Interstitial K in HfZrO4 (P-1) (an ordered alloy) was studied in DFT (r2SCAN), where its Bader charge on K for defect charge state q = +1 equals 0.69 e and its Bader charge on K for defect charge state q = 0 equals 0.63 e.
Within r2SCAN+rVV10, a K substitutional on Cd in wurtzite CdSe (P63mc, hexagonal) is found to have a Bader charge on K for defect charge state q = -1 of 0.78 e.